Calculated properties

* (1 0 2)-oriented Nb5Cu surface [P4/mmm]: GGA-PBEsol surface energy 2.53 J/m²
* (1 0 3)-oriented ordered Sn0.25Ge0.75 surface [P-4m2]: r²SCAN surface energy 0.87 J/m²
* (1 1 0)-oriented Mg7SiN6 surface [Ibam]: r²SCAN surface energy 1.60 J/m²
* (1 0 0)-oriented Ba2Si3O8 surface [P2_1]: r²SCAN surface energy 0.81 J/m²
* (0 1 1)-oriented BaTeS3 surface [Pnma]: r²SCAN surface energy 0.24 J/m²
* (2 1 1)-oriented W2Mo3Si3 surface [Ibam]: r²SCAN surface energy 2.53 J/m²
* (0 1 0)-oriented Y3HfN4 surface [Cmmm]: r²SCAN surface energy 1.27 J/m²
* (1 3 0)-oriented La5Al2 surface [Ibam]: r²SCAN surface energy 0.85 J/m²
* siliceous ferrierite (SiO2) [Immm], (001) surface: r²SCAN surface energy 0.93 J/m²; vs lab value: SiO2 (phase not stated): mean surface energy = 0.3 J/m²
* (0001)-oriented Mg2Ni3Si Laves phase surface, no spin: r²SCAN surface energy 1.94 J/m²
* (0 0 1)-oriented Ta2VSe2S4 surface [Cm]: r²SCAN+rVV10 surface energy 0.18 J/m²
* (1 1 0)-oriented Sc5Bi4Se surface [I4/mmm]: r²SCAN+rVV10 surface energy 0.59 J/m²
* (1 0 0)-oriented trirutile MgSb2O6 surface: r²SCAN+rVV10 surface energy 1.70 J/m²
* Zn3GaO3N [P3m1], (10-10) surface: r²SCAN (remark: may be polar) surface energy 1.42 J/m²
* Ta2V2C3 [C2/m], (201) surface: r²SCAN surface energy 2.31 J/m²
* (1 1 0)-oriented Co2VGe surface [Fm-3m]: r²SCAN surface energy 2.11 J/m²
* (1 0 0)-oriented Ba3WN4 surface [Pbca]: r²SCAN surface energy 0.59 J/m²
* (11-26)-oriented CuUF6 surface [R-3]: r²SCAN+rVV10 surface energy 0.36 J/m²
* (10-10)-oriented Pr5AgSn3 surface [P6_3/mcm]: r²SCAN+rVV10 surface energy 1.06 J/m²
* (1 2 0)-oriented Li2CdGeS4 surface [Pmn2_1]: r²SCAN+rVV10 surface energy 0.43 J/m²
* (10-11)-oriented Mn6Fe7 surface [R-3m]: r²SCAN surface energy 2.15 J/m²
* (1 1 0)-oriented LiAl12 surface [I4/mmm]: r²SCAN surface energy 0.80 J/m²
* Cu3AsTe4 [I-42m], (110) surface: r²SCAN surface energy 0.32 J/m²
* (1 1 4)-oriented HfBe8Sn7As16 surface [I-4]: r²SCAN surface energy 0.88 J/m²